First-principles data

PBEsol run on Hf2ZrCP (space group R3m, no. 160) finished: DOS within ~0.2 eV of EF = 0.774 states/eV per atom
LDA run on ScMg2TaS6 (space group Fm-3m, no. 225) finished: DOS within ~0.2 eV of EF = 0.423 states/eV per atom
r2SCAN run on YMoSe3 (space group P3m1, no. 156), (0001) biaxial strain, ε = +3.6% finished: DOS within ~0.2 eV of EF = 0.311 states/eV per atom, spin polarisation near the Fermi level = -21.37 %, largest local magnetic moment (spin contribution) = 1.889 μB
PBEsol run on cubic Laves phase Au2Na finished: DOS within ~0.2 eV of EF = 0.232 states/eV per atom, Voigt-Reuss-Hill Poisson ratio ν_VRH = 0.336, longitudinal sound velocity vl (polycrystalline) = 3.354 km/s, S-wave velocity of the polycrystalline material = 1.667 km/s, Debye temperature from elastic wave velocities = 204.9 K
PBEsol run on AuCu2 (space group I4/mmm, no. 139), uniaxial [110] strain of -1% finished: DOS within ~0.2 eV of EF = 0.302 states/eV per atom, average vF = 10.31 10⁵ m/s, energy difference ΔE with respect to the unstrained lattice = 0.484 meV atom⁻¹, uniaxial stress σ (positive in tension) = -1.153 GPa
PBEsol run on SrFeO2 (space group P4/mmm, no. 123) finished: DOS within ~0.2 eV of EF = 0.468 states/eV per atom, average vF = 3.565 10⁵ m/s, spin polarisation near the Fermi level = -61.83 %, G_Hill = 78.53 GPa, Young's modulus E in the Hill approximation = 191.7 GPa, c11 = 255.9 GPa
PBE run on Cu2MnGaSe4 (space group I-4), +1.6% biaxial strain in the (001) plane, other dimensions held finished: DOS within ~0.2 eV of EF = 0.363 states/eV per atom, spin polarisation near the Fermi level = 98.46 %, largest local magnetic moment (spin contribution) = 3.980 μB, energy difference ΔE with respect to the unstrained lattice = 4.157 meV atom⁻¹, half-trace of the in-plane stress tensor (compression negative) = 1.846 GPa
LAK run on PdAuSn6Bi2 (space group P2, no. 3), (100) biaxial strain, ε = -1.2% (remark: doubtful) finished: DOS within ~0.2 eV of EF = 0.348 states/eV per atom